Simulation summary

## a-InGaZnO4 (cooling rate 270 K/ps), O atom (bonded to 1 Ga and 2 Zn; to 1 In, 1 Ga and 1 Zn without the defect; 3.23 Å from the defect) at an O vacancy holding one H (charge -1; as H on metal; the missing O was bonded to 2 In and 2 Zn; nearest metals Zn at 1.7 Å, Zn at 1.9 Å, In at 2.7 Å, In at 2.7 Å and Ga at 3.2 Å)
r2SCAN results
remark: not checked against measurements; a learned potential made the glass; metals trap two of the electrons, and in HSE06 such forms are almost never as stable as charge +1; includes a lasting rearrangement of the glass; without the cell's charged background, about 0.2 eV higher per unit of positive charge; with the core hole its sign may differ
initial-state O 1s core-level binding energy shift relative to the O average in the defect-free film: -0.68 eV
O 1s BE shift (initial state only, same atom, defective minus pristine): -0.05 eV

## indium zinc oxide (amorphous, 1 In per 5 Zn), Zn atom (with a share of the trapped electrons; neighbours O at 1.89, 1.92 and 2.05 Å; nearest metal Zn at 2.77 Å; 2.34 Å from the defect) at interstitial H (charge -1; as a hydroxyl; nearest metals Zn at 2.3 Å, Zn at 2.3 Å, In at 2.5 Å, Zn at 2.6 Å and Zn at 2.6 Å)
HSE06 on r2SCAN geometries results
remark: such values missed their lab check; a learned potential made the glass; it may ionize in a larger cell; metals trap two of the electrons, and in HSE06 such forms are almost never as stable as charge +1; includes a lasting rearrangement of the glass
⁶⁷Zn quadrupole coupling constant (C_Q): -28.0 MHz
EFG asymmetry parameter η: 0.50

## hafnon (hafnium silicate), B_Si-H_i, lowest formation energy configuration for each q
HSE06 results
remark: the pair may not be bound; not checked against measurements
ΔEf (q = -2, EF = E_VBM) at a hydrostatic volume change ΔV/V0 = -1.5%: 64 meV
ΔEf (q = -2, EF = E_VBM) at a hydrostatic volume change ΔV/V0 = +1.5%: -81 meV
strain-induced shift in formation energy under -2% in-plane biaxial strain on (001), q = -2, EF = E_VBM: -12 meV
strain-induced shift in formation energy under +2% in-plane biaxial strain on (001), q = -2, EF = E_VBM: -79 meV
strain-induced shift in formation energy for the lowest-energy defect orientation, uniaxial stress along [100], -1% strain, q = -2, EF = E_VBM: -28 meV
strain-induced shift in formation energy for the lowest-energy defect orientation, uniaxial stress along [100], +1% strain, q = -2, EF = E_VBM: -46 meV

## Ge4SSe3 [P-1, No. 2], As_S defect, alloy with an ordered atomic arrangement
DD-RSH-CAM results
remark: may be too deep; this method missed its lab check
E(-1/0) - E_VBM: 0.18 eV
E_CBM - E(-1/0): 1.23 eV